Q: What does r²SCAN+D3(BJ)-ATM give for RbClF6 (space group R-3m, #166) (on the lattice of RbBrF6)?
A: The calculated band gap is 3.63 eV.

Q: What does r2SCAN give for ZrNi6Al (space group P4/mmm, #123) (at 8 GPa)?
A: The calculated band gap is 0.00 eV.